DFT results

| compound | functional | Mo-F bond distance to the departing ligand in the reactant complex [Å] | total Mayer-Wiberg bond order to the leaving ligand | relaxed stretching force constant of the bond being broken [N/m] | Σq_Bader over the atoms of the leaving ligand, reactant state [e] | vertical electronic dissociation energy (unrelaxed fragments) [kJ/mol] |
|---|---|---|---|---|---|---|
| gas-phase reaction MoF6 → MoF5 + F | PBE0-D3(BJ) | 1.817 | 0.83 | 484 | -0.55 | 452 |